Simulation summary

## double perovskite Sr₂InSbO₆
r²SCAN results
net spin moment: 0.00 μB per atom

## orthorhombic CsFePO₄ [Pnma]
r²SCAN results
net spin moment: 0.00 μB per atom

## orthorhombic Y₇Rh₅Te₈ [Amm2]
r2SCAN+rVV10 results
net spin moment: 0.00 μB per atom

## monoclinic NiTc₂O₅ [Cc]
r2SCAN+U results
net spin moment: 0.25 μB per atom